DFT results

Compound; Space group; Case; Method; Remark; Result
NiPdGe2; Pmn2_1, orthorhombic; -; r2SCAN; -; "density of states within about 0.4 eV of the Fermi energy 0.299 states/eV per atom; ΔH_mix relative to NiGe (Pnma) and PdGe (Pnma) 45.46 meV per atom"
HfFe4Al; F-43m; neutral Fe vacancy, 24-atom cell; SCAN+rVV10; -; "density of states within about 0.4 eV of the Fermi energy 0.750 states/eV per atom; spin polarization near the Fermi level -23.71 %; net spin magnetic moment per cell 27.88 μB; maximum atom-resolved spin moment 2.218 μB"
Ca2Au4AgAl3; P-4m2; neutral Ca vacancy, 30-atom cell; PBEsol; -; density of states within about 0.4 eV of the Fermi energy 0.418 states/eV per atom
Hf3AlC; Cmcm, orthorhombic; N substituting for C, 1 in every 6 substituted; BEEF-vdW; -; density of states within about 0.4 eV of the Fermi energy 0.554 states/eV per atom
Si7C; Cm, monoclinic; -; MS-B86bl; -; density of states within about 0.4 eV of the Fermi energy 0.060 states/eV per atom
MgCo2P2; I4/mmm, tetragonal; Fe substituting for Co, 1 in every 10 substituted; r2SCAN; -; density of states within about 0.4 eV of the Fermi energy 0.503 states/eV per atom
SrPt3Si2; P6_3/mmc, hexagonal; -; OFR2; -; density of states within about 0.4 eV of the Fermi energy 0.369 states/eV per atom
Ba2IrPtGe; P4/nmm, tetragonal; -; HISS; -; density of states within about 0.4 eV of the Fermi energy 0.300 states/eV per atom
Sc2TiMnSi2; P-4m2, tetragonal; Cr substituting for Mn, 1 in every 4 substituted; MVS; doubtful; "density of states within about 0.4 eV of the Fermi energy 0.632 states/eV per atom; spin polarization near the Fermi level -14.24 %; net spin magnetic moment per cell 6.229 μB; maximum atom-resolved spin moment 3.249 μB"
ordered RuGe0.125Si0.875; P4/mmm, tetragonal; -; PBEsol; -; density of states within about 0.4 eV of the Fermi energy 0.170 states/eV per atom
1T-HfTe2; P-3m1; Sr substituting for Hf, 1 in 9; r²SCAN+D3(BJ); -; density of states within about 0.4 eV of the Fermi energy 0.273 states/eV per atom
Y2LuAlN; P4/mmm, tetragonal; -; PBEsol; -; "density of states within about 0.4 eV of the Fermi energy 0.390 states/eV per atom; ΔH_mix relative to Y3AlN (Pm-3m) and Lu3AlN (Pm-3m) 4.821 meV per atom"
La2PdSb2; P6_3mc, hexagonal; neutral Pd interstitial, supercell size: 40 atoms; mBEEF; -; density of states within about 0.4 eV of the Fermi energy 0.196 states/eV per atom
NiAuIn4; P4/mmm, tetragonal; neutral interstitial H atom, supercell size: 24 atoms; PBEsol; -; density of states within about 0.4 eV of the Fermi energy 0.361 states/eV per atom
Hf3InN; Cmcm, orthorhombic; neutral vacant Hf site (15-fold site), supercell size: 30 atoms; PBEsol; -; density of states within about 0.4 eV of the Fermi energy 0.556 states/eV per atom
Ti3Ga; Pm-3n, cubic; neutral Ti antisite on the Ga site, supercell size: 32 atoms; LDA; -; density of states within about 0.4 eV of the Fermi energy 1.311 states/eV per atom
TaTi2Ni3Al18; C2, monoclinic; -; PBEsol; -; "density of states within about 0.4 eV of the Fermi energy 0.394 states/eV per atom; ΔH_mix relative to TiNiAl6 (C2) and TaNiAl6 (C2) 0.441 meV per atom"
cubic Laves phase NpNi2; -; -; mBEEF; -; "density of states within about 0.4 eV of the Fermi energy 1.853 states/eV per atom; spin polarization near the Fermi level 70.43 %; maximum atom-resolved spin moment 3.714 μB"
Y2Ir3Ga; P6_3/mmc, hexagonal; -; PBEsol; -; density of states within about 0.4 eV of the Fermi energy 0.628 states/eV per atom
TaPt6Ga; P4/mmm, tetragonal; Hf substituting for Ta, 1 in every 4 substituted; HSE06; -; density of states within about 0.4 eV of the Fermi energy 0.243 states/eV per atom
Mo4MgAl19; C2, monoclinic; far configuration; LDA; -; density of states within about 0.4 eV of the Fermi energy 0.237 states/eV per atom
ordered NbW0.5Mo0.5; P4/mmm, tetragonal; neutral vacant Mo site, supercell size: 32 atoms; HSE03; -; density of states within about 0.4 eV of the Fermi energy 0.655 states/eV per atom
Ru8SeCl19Br4; Amm2, orthorhombic; -; r²SCAN+D3(BJ); -; density of states within about 0.4 eV of the Fermi energy 0.670 states/eV per atom
silver difluoride (AgF2); Immm, orthorhombic; -; r²SCAN+D3(BJ); -; density of states within about 0.4 eV of the Fermi energy 0.566 states/eV per atom
B2 VRu; Pm-3m, cubic; Bi substituting for Ru, 1 in every 16 substituted; optB88-vdW; -; density of states within about 0.4 eV of the Fermi energy 1.551 states/eV per atom
BaSrGa2Al2; P4mm; Ge substituting for Ga (site 1 of 2), 1 in 8; HSE06; -; density of states within about 0.4 eV of the Fermi energy 0.266 states/eV per atom
4H(a)-tantalum diselenide; -; -; optB88-vdW; -; density of states within about 0.4 eV of the Fermi energy 0.675 states/eV per atom
TiIrGe; P-62c, hexagonal; neutral vacant Ir site (10-fold site), supercell size: 36 atoms; TM; -; density of states within about 0.4 eV of the Fermi energy 0.446 states/eV per atom
Zr3InC; Cmcm; Ga substituting for In, 1 in 6; r²SCAN-L; -; density of states within about 0.4 eV of the Fermi energy 0.646 states/eV per atom
V3Ru; Fm-3m; -; r²SCAN+SOC; -; density of states within about 0.4 eV of the Fermi energy 0.660 states/eV per atom
TiNb6Ga; Amm2; -; SOGGA; -; density of states within about 0.4 eV of the Fermi energy 1.053 states/eV per atom
θ-MnN; I4/mmm; V substituting for Mn, 1 in 16; PBEsol; -; "density of states within about 0.4 eV of the Fermi energy 0.559 states/eV per atom; spin polarization near the Fermi level -3.53 %; maximum atom-resolved spin moment 2.737 μB"